DFT results

an optimally tuned hybrid with spin-orbit coupling gives orthorhombic Al₅As₃S₃ (space group Pmm2) a calculated electronic band gap of 2.74 eV.

r2SCAN+rVV10 predicts that rhabdophane-type SmPO₄ (remark: 4f moments left out) has a magnetic moment of 0.00 μB/atom.

r2SCAN+rVV10 predicts that the (100) facet of orthorhombic CdSiN₂ (space group Pna2₁) has a γ_surf of 1.95 J/m².

rev-vdW-DF2 predicts that monoclinic Pr₃Nd₂Te₆ (space group C2/m) (remark: 4f moments left out) has a magnetic moment of 0.00 μB/atom.

G0W0@r2SCAN (with r2SCAN's spin-orbit coupling added) predicts that monoclinic SnSi₂O₆ (space group C2/c) has a calculated G0W0+SOC direct band gap of 6.76 eV and a calculated E_g,dir − E_g (G0W0+SOC) of 0.07 eV.

r2SCAN, harmonic gives CuGeAsS (space group R3m) a min ω_opt(Γ) (r2SCAN, < 0 if imaginary) of 66 cm^-1, a r2SCAN maximum zone-center phonon frequency without the nonanalytic correction of 379 cm^-1, a r2SCAN frequency of the softest cell-doubling mode (imaginary shown as negative) of 48 cm^-1, a frequency of the most unstable phonon mode from r2SCAN (negative, or 0 if all modes are stable) of 0 cm^-1, a r²SCAN maximum phonon frequency ω_max of 402 cm^-1 and a r²SCAN mean phonon frequency of 192 cm^-1.

Boltzmann equation in r2SCAN predicts that ST12 Ge has an off-diagonal share of the lattice thermal conductivity at 300 K from r2SCAN Boltzmann transport of 0.48 %, a ratio of largest to smallest principal lattice thermal conductivity at 300 K from the phonon Boltzmann equation at the r²SCAN level of 1.39, a lattice contribution to the thermal conductivity along the least conducting axis at 300 K, calculated by solving the BTE with the r²SCAN functional of 13.89 W/(m K), a r2SCAN BTE mode-averaged phonon linewidth normalized by frequency at 300 K of 0.59 % and a directionally averaged lattice contribution to the thermal conductivity at 300 K (DFT, r2SCAN) of 17.5 W/(m K). Experimentally, Ge (diamond, Fd-3m) has a thermal conductivity of 60.2 W/(m K) (300 K).

r²SCAN predicts that the (211) surface of W4Mo5 (space group I4/mmm) has a γ_surf of 3.50 J/m².

phonons at Γ and the response to a field (r2SCAN+rVV10) gives hexagonal KBaSb (space group P-62m) a total (electronic + ionic) dielectric constant passed to AMSET of 19.4 and an effective polar phonon energy of 13 meV.

r²SCAN predicts that the (110) surface of BeCdSi2As4 (space group I-4) has a γ_surf of 0.74 J/m².

r²SCAN gives orthorhombic Sc₂Si (space group Pnma) a percentage of the positive CTE contribution offset by negative-Grüneisen modes at 300 K (r2SCAN) of 0.00 %, a mean linear thermal expansion coefficient at 300 K within the full quasi-harmonic approximation (r2SCAN) of 10.4 ppm/K and a thermal expansion mismatch (r2SCAN mean α_L at 300 K vs. 21 × 10⁻⁶/K) of 11.0 ppm/K.

HSE gives monoclinic BeSnAsP (space group Cc) a magnetic moment of 0.00 μB/atom.

strained cells' stresses (r2SCAN+rVV10) gives orthorhombic Ba₂BiInS₅ (space group Cmc2₁) an input longitudinal modulus for the AMSET calculation of 77 GPa.

r2SCANh predicts that spinel MgRh₂O₄ (space group Fd-3m) has a formation energy from the elements of -1.57 eV per atom.

r²SCAN gives the (101) surface of Fe3Si (space group P4/mmm) a γ_surf of 2.17 J/m².

HSE gives orthorhombic Sr₂PrInSe₅ (space group Cmc2₁) (remark: without spin-orbit coupling) an assured hole Fermi surface complexity factor (HSE06) of 1.8, an assured m*_DOS,h (HSE06) of 2.42 m0, a HSE06 Fermi surface complexity factor for electrons of 1.1, a minimum eigenvalue of the electron effective mass tensor at the HSE06 level of 0.17 m0, a m_e* (HSE06, heaviest direction) of 0.61 m0 and a smallest HSE06 direct gap between the first and second conduction bands near the band edge of 0.29 eV.